Computed values

| formula | case | functional | remark | mean effective coordination number of Ga | mean bond length of Ga [Å] | mean Bader charge of Ga [e] | shortest distance from Ga to Ga [Å] | shortest distance from Ga to O vacancy [Å] | mean change in the bond vectors far from the dopants [Å] |
|---|---|---|---|---|---|---|---|---|---|
| free-standing ZrO₂ slab (parent phase: polar orthorhombic Pca21, orientation: (001), cation layers: 6) | polar direction [001], 1×2 periodicity, 2 each of OH⁻/H⁺ adsorbed on the positive/negative surface, 2 Zr-site Ga and 1 V_O, all per 53 Å² cell, dopants in the film's center | r²SCAN+rVV10 | not checked against measurements; the doped film is only metastable | 4.1 | 1.914 | 1.94 | 5.24 | 2.17 | 0.15 |